clean Ru(0001), reaction Hf(OiPr)4 → Hf(OiPr)3* + OiPr* (Hf(OiPr)4 = tetraisopropoxohafnium), surface cell area 1.57 nm², p = 10 Pa by transition-state theory on r²SCAN+rVV10 (remark: this method missed its lab check on sticking probabilities; the product can fall back, so it assumes a further step that takes 1 s; the saddle may be that of another motion) → log10 of the site-normalised net rate (s⁻¹) at 150 °C, parallel reactions not considered -0.7, log10 of the site-normalised net rate (s⁻¹) at 250 °C, parallel reactions not considered -0.3, log10 of the site-normalised net rate (s⁻¹) at 350 °C, parallel reactions not considered -0.1, log10 of the site-normalised net rate (s⁻¹) at 450 °C, parallel reactions not considered 0.1
H-terminated Co(0001) with one H atom in every fcc hollow, reaction SiMe3(NMe2) → SiMe3* + NMe2* (with further changes of bonds; SiMe3(NMe2) = (dimethylamino)trimethylsilane), surface cell area 0.84 nm², p = 10 Pa by transition-state theory on rev-vdW-DF2//r²SCAN+rVV10 (remark: this method missed its lab check on sticking probabilities; a product has no bond to the surface, and might desorb; another reaction may be faster; other bonds change too; the product can fall back, so it assumes a further step that takes 1 s; with estimated vibrations) → log10 of the site-normalised net rate (s⁻¹) at 150 °C, parallel reactions not considered -30.7, log10 of the site-normalised net rate (s⁻¹) at 250 °C, parallel reactions not considered -27.4, log10 of the site-normalised net rate (s⁻¹) at 350 °C, parallel reactions not considered -25.1, log10 of the site-normalised net rate (s⁻¹) at 450 °C, parallel reactions not considered -23.4
amorphous SiO₂ with 4.1 OH/nm², reaction C4H12NSi* + NH3 → C4H14N2Si + H* at a full inhibitor layer of bis(dimethylamino)dimethylsilane (bound by SiMe2(NMe2)2 + H* → SiC4H12N* + C2H7N; 2.1 per nm²), surface cell area 1.45 nm², p = 10 Pa by transition-state theory on ωB97M-V//r²SCAN+rVV10 (remark: r2SCAN+rVV10 missed its lab check on layers' densities and losses; one patch of a glass that a learned potential made; the loss may only thin the layer; the slab has a lower form) → log10 of the site-normalised net rate (s⁻¹) at 150 °C, parallel reactions not considered -11.2, log10 of the site-normalised net rate (s⁻¹) at 250 °C, parallel reactions not considered -9.0, log10 of the site-normalised net rate (s⁻¹) at 350 °C, parallel reactions not considered -7.5, log10 of the site-normalised net rate (s⁻¹) at 450 °C, parallel reactions not considered -6.5
amorphous Si₃N₄ film surface with NH₂ and NH site densities of 4.3 and 4.3 nm⁻², respectively, reaction Ru(PhEt)(Et-chd) → Ru(PhEt)* + Et-chd (Ru(PhEt)(Et-chd) = (1-ethyl-1,4-cyclohexadiene)(ethylbenzene)ruthenium) at a full inhibitor layer of butanal (bound by butanal → C4H8O*; 0.9 per nm²), surface cell area 1.16 nm², p = 10 Pa by transition-state theory on HSE06-D3(BJ)//r²SCAN+rVV10 (remark: not checked against measurements; from a constrained structure, not a true saddle; its edge-sharing tetrahedra may be unusually reactive; one patch of a glass that a learned potential made; the slab has a lower form; with estimated vibrations) → log10 of the site-normalised net rate (s⁻¹) at 150 °C, parallel reactions not considered -15.3, log10 of the site-normalised net rate (s⁻¹) at 250 °C, parallel reactions not considered -11.3, log10 of the site-normalised net rate (s⁻¹) at 350 °C, parallel reactions not considered -8.7
amorphous Al2O3 with 7.2 OH per nm², reaction O-[C4H12NSi]* + AlMe2(OiPr) → O-AlMe(OiPr)* + [C4H12NSi]Me (AlMe2(OiPr) = isopropoxodimethylaluminium) at a full inhibitor layer of bis(dimethylamino)dimethylsilane (bound by SiMe2(NMe2)2 + H* → SiC4H12N* + C2H7N; 1.8 per nm²), less one molecule per cell,, 1.11 nm² cell, gas at 10 Pa by transition-state theory on HSE06-D3(BJ)//r²SCAN+rVV10 (remark: not checked against measurements; from a constrained structure, not a true saddle; one patch of a glass that a learned potential made; other bonds change too; the slab has a lower form; with estimated vibrations) → log10 of the site-normalised net rate (s⁻¹) at 150 °C, parallel reactions not considered -7.6, log10 of the site-normalised net rate (s⁻¹) at 250 °C, parallel reactions not considered -3.7, log10 of the site-normalised net rate (s⁻¹) at 350 °C, parallel reactions not considered -1.0
bare W(110), reaction [C4H10O3P]H* + Hf(NEtMe)4 → [C4H10O3P]Hf(NEtMe)3* + HNEtMe (Hf(NEtMe)4 = tetrakis(ethylmethylamido)hafnium) at a full inhibitor layer of butylphosphonic acid (bound by BuPO3H2 → PC4H10O3* + ½ H2; 5.4 per nm²), less one molecule per cell,, 1.48 nm² cell, gas at 10 Pa by transition-state theory on optB88-vdW//r²SCAN+rVV10 (remark: not checked against measurements; a chelated product may be lower; a higher saddle may lie on the way; a product has no bond to the surface, and might desorb; an unconfirmed saddle; the reference layer relaxed to a lower form; the separated products may be too high; with estimated vibrations) → log10 of the site-normalised net rate (s⁻¹) at 150 °C, parallel reactions not considered -5.5, log10 of the site-normalised net rate (s⁻¹) at 250 °C, parallel reactions not considered -5.9, log10 of the site-normalised net rate (s⁻¹) at 350 °C, parallel reactions not considered -6.1
clean TiN(100), reaction [C4H9S]* + Ru(dmbd)(CO)3 → [C4H9S]Ru(dmbd)(CO)2* + CO (Ru(dmbd)(CO)3 = tricarbonyl(2,3-dimethylbutadiene)ruthenium) at a full inhibitor layer of butanethiol (bound by BuSH → C4H9S* + ½ H2; 5.6 per nm²), surface cell area 1.78 nm², p = 10 Pa by transition-state theory on optB88-vdW//r²SCAN+rVV10 (remark: not checked against measurements; from a constrained structure, not a true saddle; its electronic state is in doubt; the final products' energy is unknown; the reference layer relaxed to a lower form; with estimated vibrations) → log10 of the site-normalised net rate (s⁻¹) at 150 °C, parallel reactions not considered -58.8, log10 of the site-normalised net rate (s⁻¹) at 250 °C, parallel reactions not considered -48.2, log10 of the site-normalised net rate (s⁻¹) at 350 °C, parallel reactions not considered -41.0
clean Mo(110), reaction C4H7O* → C3H7* + CO* at a full inhibitor layer of butanoic acid (bound by nPrCOOH → C4H7O* + O* + ½ H2; 3.9 per nm²), simulation cell cross-section 1.54 nm² by transition-state theory on r²SCAN+rVV10 (remark: this method missed its lab check on layers' densities and losses; faster ways of decomposing weren't searched; the product can fall back, so it assumes a further step that takes 1 s; the products may lie far above their lowest places) → log10 of the site-normalised net rate (s⁻¹) at 150 °C, parallel reactions not considered -16.1, log10 of the site-normalised net rate (s⁻¹) at 250 °C, parallel reactions not considered -13.0, log10 of the site-normalised net rate (s⁻¹) at 350 °C, parallel reactions not considered -10.9, log10 of the site-normalised net rate (s⁻¹) at 450 °C, parallel reactions not considered -9.4
clean Cu(111), reaction HfCp(NMe2)3 → Hf(C5H5)(NMe2)2* + NMe2* (HfCp(NMe2)3 = (cyclopentadienyl)tris(dimethylamido)hafnium) at a full inhibitor layer of 1,3-dimethylimidazol-2-ylidene (bound by IMe → C5H7N2* + ½ H2; 3.4 per nm²), less one molecule per cell,, surface cell area 1.48 nm², p = 10 Pa by transition-state theory on r²SCAN+rVV10 (remark: not checked against measurements; the inhibitors move aside, over an unknown barrier; the product can fall back, so it assumes a further step that takes 1 s; with estimated vibrations) → log10 of the site-normalised net rate (s⁻¹) at 150 °C, parallel reactions not considered -33.8, log10 of the site-normalised net rate (s⁻¹) at 250 °C, parallel reactions not considered -30.6, log10 of the site-normalised net rate (s⁻¹) at 350 °C, parallel reactions not considered -28.4
monoclinic HfO₂(1̄11) chlorinated to 2.3 Cl/nm² at terminal sites and 6.9 Cl/nm² at bridging sites, reaction Cl* + MoOCl4 → MoOCl5* (bound by one of its O in the place of that Cl), surface cell area 1.31 nm², p = 10 Pa by transition-state theory on ωB97M-V//r²SCAN+rVV10 (remark: r2SCAN+rVV10 missed its lab check on sticking probabilities; includes the strain of a crowded layer; the product can fall back, so it assumes a further step that takes 1 s) → log10 of the site-normalised net rate (s⁻¹) at 150 °C, parallel reactions not considered -17.7, log10 of the site-normalised net rate (s⁻¹) at 250 °C, parallel reactions not considered -16.9, log10 of the site-normalised net rate (s⁻¹) at 350 °C, parallel reactions not considered -16.4, log10 of the site-normalised net rate (s⁻¹) at 450 °C, parallel reactions not considered -15.9